According to GGA-PBE, Nb2O5 in Cmmm (remark: doubtful) has a softest optical mode frequency at q = 0 (negative if unstable) of -257.3 1/cm. According to GGA-PBEsol, a sheet of GeSnTe2 (in-plane εxx = εyy = +4%) has a softest optical mode frequency at q = 0 (negative if unstable) of 45.96 1/cm. According to SevenNet-l3i5 (machine-learned potential), Y2GeSiO7 in Cm has a softest optical mode frequency at q = 0 (negative if unstable) of 91.48 1/cm. At the SevenNet-0 (machine-learned potential) level, Pb3ZrTi2O9 in P4mm shows a softest optical mode frequency at q = 0 (negative if unstable) of 29.21 1/cm. At the rev-vdW-DF2 level, S4SnW in P-6m2 shows a softest optical mode frequency at q = 0 (negative if unstable) of 30.68 1/cm. At the CHGNet 0.3.0 (machine-learned potential) level, AuF6K2W in Fm-3m shows a softest optical mode frequency at q = 0 (negative if unstable) of -93.81 1/cm. According to PET-OMat-S (machine-learned potential), cuprite Cu2O ([001]–[110] shear strain: +3%) has a softest optical mode frequency at q = 0 (negative if unstable) of 40.51 1/cm. At the GGA-PBE level, sinoite (N2OSi2) (+1% axial strain in the [001] direction) shows a softest optical mode frequency at q = 0 (negative if unstable) of 168.1 1/cm, a ⟨ε∞⟩ of 3.360 and a n∞ (orientational average) of 1.833. Experimentally, unstrained N2OSi2 (sinoite, Cmc21) has a refractive index of 1.85 (at 589 nm, greatest principal value). At the SevenNet-0 (machine-learned potential) level, B4HfMg in Pmmm shows a softest optical mode frequency at q = 0 (negative if unstable) of 145.1 1/cm. According to GGA-PBEsol, AgAsPb in P42/mmc (pressurized to 6 GPa) has a softest optical mode frequency at q = 0 (negative if unstable) of -56.20 1/cm. According to MACE-MPA-0 (machine-learned potential), La2O9Sc3Y in P4/mmm has a softest optical mode frequency at q = 0 (negative if unstable) of -195.5 1/cm. At the MACE-MPA-0+D3(BJ) (machine-learned potential) level, Hf3S6Se2Zr in Cm shows a softest optical mode frequency at q = 0 (negative if unstable) of 23.34 1/cm. At the PET-OMat-S (machine-learned potential) level, CdSeSn2Te2 in P3m1 shows a softest optical mode frequency at q = 0 (negative if unstable) of 41.17 1/cm. According to PET-OMat-S (machine-learned potential), half-Heusler BiNiY has a softest optical mode frequency at q = 0 (negative if unstable) of 143.0 1/cm. According to GGA-PBEsol, GaInN6Sc4 in Pm has a softest optical mode frequency at q = 0 (negative if unstable) of 92.54 1/cm. At the PET-OMat-S (machine-learned potential) level, rutile F2Ni shows a softest optical mode frequency at q = 0 (negative if unstable) of 89.71 1/cm. According to PET-MAD-S 1.6 (machine-learned potential), Cl6CsTiTl in P3m1 has a softest optical mode frequency at q = 0 (negative if unstable) of 28.19 1/cm. At the PET-OMat-S (machine-learned potential) level, Ni2Pd2Si3Sn in Pm shows a softest optical mode frequency at q = 0 (negative if unstable) of 91.72 1/cm. According to CHGNet 0.3.0 (machine-learned potential), L10 PtZn in P4/mmm (at 3 GPa) (remark: doubtful: it relaxed to a cell whose proportions differ from the given one's by over 8%) has a softest optical mode frequency at q = 0 (negative if unstable) of 107.8 1/cm. At the GGA-PBEsol level, AlBiS3 in R3c (pressurized to 1.5 GPa) shows a softest optical mode frequency at q = 0 (negative if unstable) of 64.66 1/cm and a ⟨ε∞⟩ of 10.92. At the PET-MAD-S 1.6 (machine-learned potential) level, ZnCdGa4Se8 in C2 shows a softest optical mode frequency at q = 0 (negative if unstable) of 43.34 1/cm. According to GFN1-xTB (tight binding), CuPt-ordered AsGa2P (+2.25% isotropic strain within the (0001) plane) has a softest optical mode frequency at q = 0 (negative if unstable) of 59.29 1/cm. According to PET-OMat-S (machine-learned potential), Ba2Mn2Sb3Bi in I4mm has a softest optical mode frequency at q = 0 (negative if unstable) of -110.6 1/cm. At the GGA-PBE level, orthorhombic ZnSiN2 in Pna21 (-2% biaxial strain in the (010) plane) shows a softest optical mode frequency at q = 0 (negative if unstable) of 139.7 1/cm, a ⟨ε∞⟩ of 5.099 and a n∞ (orientational average) of 2.258. Measurements on ZnSiN2 (Pna21) find a refractive index of 2.205 (film, at 676.4 nm, along c, TE max guided mode, assumed to be n_z).